| crystal | symmetry | case | theory | remark | result |
|---|---|---|---|---|---|
| defect chalcopyrite zinc gallium sulfide | - | Cr dopant on a Zn site (Cr(Zn)) | r²SCAN with HSE06 band edges | - | zero-phonon line energy E_ZPL for capture of an electron by the defect with charge +1 2.25 eV; structural relaxation energy after a defect of charge +1 captures an electron 0.40 eV; average phonon energy ⟨ħω⟩ for electron trapping at a defect of charge +1 36 meV; Huang–Rhys factor (lower bound) for electron capture in the +1 charge state 11.0; classical electron capture barrier for charge state +1 2.15 eV; peak emission energy Eem for electron capture at charge +1 (if radiative) 1.85 eV |
| Nb5S2 | I4/mmm | - | r²SCAN+rVV10 | - | atomic volume 17.1 Å3/atom |
| rocksalt calcium monoselenide(110) slab | Fm-3m | terminated by a half-occupied layer of CaSe, with CaSe beneath | r²SCAN+rVV10 | - | Δz of surface Ca (positive away from the slab center) -0.24 Å; Δz of surface Se (positive away from the slab center) -0.01 Å |
| As3LaSi(110) slab | Pna21 | La-terminated, with LaAs beneath | r²SCAN | - | surface energy 0.58 J m⁻² |
| palladium(II) selenite | C2/m | N dopant on an O site (N(O)), Wyckoff site 4i, x = 0.11, y = 0, z = 0.87 | r²SCAN+rVV10 with HSE06 band edges | - | emission FWHM at 300 K for hole capture in charge state -1 0.44 eV |
| hafnium zirconate | Pc | native O interstitial (O(i)), compositionally ordered alloy | r²SCAN | - | metastable E(+/0) - E_VBM 0.15 eV; metastable E(0/-) - E_VBM 1.87 eV; metastable E(-/2-) - E_VBM 1.08 eV |
| GaN | P63mc | Ti migration by the interstitial mechanism, wurtzite, charge +3, unpaired electrons: 1 | HSE | - | migration energy barrier Em parallel to the (0 0 1) plane 2.00 eV |
| zincblende GeSi | - | vacancy–B complex (v(Ge)–B(Ge)), compositionally ordered alloy | HSE | B_Ge–v_Ge(-2) can rearrange into a lower defect; v_Ge(-3) can rearrange into a lower defect | pair binding energy (Fermi energy at the conduction band edge, positive means attraction) -0.46 eV |
| wurtzite-stannite CdCu2Se4Si | - | Cu vacancy defect (v(Cu)), growth conditions most conducive to defect formation | r²SCAN with HSE06 band edges | - | E_form (EF at midgap) 0.01 eV |
| O4Rb2TbY | P-3m1 | O vacancy defect (v(O)), 2d site at (1/3, 2/3, 0.59) | r²SCAN with HSE06 band edges | further charges may be stable; 4f levels left out | E(2+/+) - E_VBM 2.50 eV; E_CBM - E(2+/+) 2.80 eV; E(+/0) - E_VBM 4.15 eV; E_CBM - E(+/0) 1.16 eV |
| CuGe2Ti | P4/nmm | - | r²SCAN | - | formation energy -0.34 eV/atom |
| magnesium monosulfide | R3m | native Mg interstitial (Mg(i)) | r²SCAN with HSE06 band edges | further charges may be stable | emission FWHM at 300 K for hole capture in charge state +1 0.57 eV |
| Zn3Sn2O7 | Cmc21 | (110) surface, ending in O over Zn, from the bulk band edges | HSE | - | ionization potential 8.44 eV |
| HfTe4V | P2/m | - | r²SCAN+rVV10 | - | atomic volume 28.1 Å3/atom |
| Cr3O8 | P-1 | - | r²SCAN+U+rVV10 | - | geometric thickness of one layer (without vdW radii) 2.22 Å; centre-to-centre layer separation in the crystal 4.55 Å; minimum interlayer atom–atom distance 2.76 Å |
| B2CsO6Ta(100) slab | Pmn21 | O-terminated, with O and B beneath | r²SCAN | - | surface energy 1.21 J m⁻² |
| BaO8P2Pt(110) slab | C2/m | O-terminated, with P, O and 2 O beneath, from the bulk band edges | HSE | - | E_vac − E_CBM 6.53 eV |
| Hf0.75Zr0.25SiO4 | I41/amd | statistically disordered mixed crystal | r²SCAN | - | mean nearest-neighbour Hf–O distance 2.19 Å; mean nearest-neighbour Zr–O distance 2.20 Å |
| orthorhombic palladium diselenide | - | isolated Mn solute atom | r²SCAN+rVV10 | it replaces Pd | solution energy E_sol at solute saturation 0.93 eV; solute relaxation volume 2.2 Å³ per solute atom; magnetic moment m of the solute 4.2 Bohr magnetons |
| Sc4In2O9 | P-3c1, No. 165 | dysprosium substitutional on indium, in the growth regime where the defect forms most readily | r²SCAN with HSE06 band edges | further charges may be stable | E_form (EF at midgap) 0.14 eV |
| Cd3Te2Se | Cc | (010) surface, ending in Cd2TeSe over Cd2TeSe, from the bulk band edges | r²SCAN+rVV10 | - | E_vac − E_CBM 4.61 eV |
| AlB2 | P6/mmm | (0001) surface, ending in half a plane of Al over 2 B | r²SCAN | - | directionally averaged tensile surface stress 1.3 N/m |
| CdHgO2(31-1) slab | C2/m | O-terminated, with HgCd beneath, from the bulk band edges | r²SCAN | - | E_vac − E_CBM 4.45 eV |
| Cu2Se3Si | Cc | native Se interstitial (Se(i)) | r²SCAN with HSE06 band edges | further charges may be stable | E(0/2-) - E_VBM 1.20 eV; E_CBM - E(0/2-) 0.19 eV |
| calcium ferrite-type magnesium aluminium oxide | Pnma | Al antisite on the Mg site (Al(Mg)), growth conditions most conducive to defect formation | r²SCAN with HSE06 band edges | - | E_form (EF at midgap) 0.88 eV |
| AlPSSe3(021) slab | P1 | SeS-terminated, with AlP beneath, from the bulk band edges | HSE | - | ionization potential 7.21 eV |
| GeHf3O8(110) slab | P-43m | terminated by 2 O, with 2 Hf beneath, from the bulk band edges | HSE | - | ionization potential 7.82 eV |
| F2NiTe | P2/c | - | r²SCAN+rVV10 | - | modulus of the Ni atomic spin moment with SO coupling 1.71 Bohr magnetons; net spin magnetic moment including spin–orbit interaction 1.98 μB per formula unit |
| P6S18Zn4 | C2/m | Br dopant on a S site (Br(S)), 8j site at (0.08, 0.35, 0.34) | r²SCAN+rVV10 with HSE06 band edges | - | emission FWHM at 300 K for hole capture in charge state 0 0.52 eV |
| CsSmSiS4 | P212121 | Tb on Sm's site, in the growth that favours it most | r²SCAN+rVV10 with HSE06 band edges | - | formation energy at the VBM for charge state 0 -0.01 eV |
| AsFS | P21/m | Cl dopant on a S site (Cl(S)) | r²SCAN+rVV10 with HSE06 band edges | - | emission FWHM at 300 K for hole capture in charge state -1 0.48 eV |
| C40 tantalum digermanide(10-10) slab | - | Ta-terminated, with 2 Ge beneath | r²SCAN | - | WF 3.94 eV |